{"compound": "GePbSi5Sn", "space_group": "Cm", "system": "neutral tin vacancy, 32-atom cell", "method": "rev-vdW-DF2", "N(E) within ~0.4 eV of EF [states/eV per atom]": 0.243}
{"compound": "GeLa4Mg3", "space_group": "P4/mmm", "method": "PET-OMAD-S (machine-learned potential)", "average volume per atom [Å^3/atom]": 28.6}